{"compound": "the reaction (CH3)2NNH2* → CH3N(CH2)NH2* + H* on Mo(110) precovered with 2.3 acac per nm²", "system": "1.75 nm² cell, acac: acetylacetonate", "method": "r2SCAN+rVV10//rev-vdW-DF2", "remark": "the same calculation in rev-vdW-DF2 missed its lab check on clean surfaces' barriers; the layer has a lower arrangement that the search missed; the clean surface's cell may differ in width", "ΔEa,app (covered − clean), with gas-phase reference states [eV]": 0.58}
{"compound": "reaction Ru(dmbd)(CO)3* + O* → Ru(CO)3* + CH3C(CH2)C(CH3)CH2O* on Ru(10-15) precovered with 5.9 O per nm²", "system": "1.69 nm² cell, dmbd: 2,3-dimethylbutadiene", "method": "r2SCAN+rVV10//rev-vdW-DF2", "remark": "the same calculation in rev-vdW-DF2 missed its lab check on clean surfaces' barriers; the layer rearranges into a higher form than its reference, and a lower one may exist; the search may have missed a lower arrangement of the layer; the clean surface was searched harder than the layer; only an estimate, as no saddle converged; it binds differently on the clean surface; the clean surface's cell may differ in width", "ΔEa,app (covered − clean), with gas-phase reference states [eV]": 3.02}